First-principles data

r2SCAN with semicore states predicts that a Zn atom (bonded to 4 O at 1.94 to 2.06 Å) in a-InZnO (In:Zn = 1:2) (quenched, defect-free, sample ID 6) (remark: such values missed their lab check; a learned potential made the glass) has a nuclear quadrupole coupling constant C_Q of ⁶⁷Zn of -24.8 MHz.
r2SCAN meta-GGA predicts that a Zn atom (bonded to 4 O; 3.11 Å from the defect) at an O vacancy with one H 2.7 Å away (charge -1; as H on metal; the missing O was bonded to 4 Zn; the metals nearest to the vacant site are Zn at 1.6 Å, Zn at 1.7 Å, Zn at 1.7 Å, Zn at 2.8 Å and Zn at 3.1 Å) in a-InZnO (In:Zn = 1:5) (remark: such values missed their lab check; a learned potential made the glass; metals trap two of the electrons, and in HSE06 such forms are almost never as stable as charge +1) has a nuclear quadrupole coupling constant C_Q of ⁶⁷Zn of 14.0 MHz and an asymmetry η_Q of the quadrupole coupling tensor of 0.44.
HSE06 on r2SCAN geometries gives a Zn atom (bonded to 4 O; 3.61 Å from the defect) (the higher in coupling of 2 such) at an O vacancy holding one H (charge -1; as H on metal; the missing O was bonded to 4 Zn; nearest metals Zn at 1.9 Å, Zn at 2.0 Å, Zn at 2.1 Å, Zn at 2.2 Å and Zn at 3.4 Å) in amorphous Ga-Zn oxide (Ga:Zn = 1:5) (remark: such values missed their lab check; a learned potential made the glass; it may ionize in a larger cell; metals trap two of the electrons, and in HSE06 such forms are almost never as stable as charge +1) a nuclear quadrupole coupling constant C_Q of ⁶⁷Zn of 26.3 MHz.